Computed values

Ti3Nb3Ta2C6 (space group Pm) by PET-OMAD-S (machine-learned potential) => cell volume per atom 12 Å³/atom
UPO4Cl (space group Cmcm) by GGA-PBEsol => cell volume per atom 15 Å³/atom